Formula & Symmetry & Method & V/N [A^3/atom] \\
\hline
Ba$_{2}$AgO$_{3}$ & No. 71 & DFT-r2SCAN & 18.2 \\
Ho$_{3}$O$_{4}$Cl & No. 63 & r2SCAN+rVV10 & 16.4 \\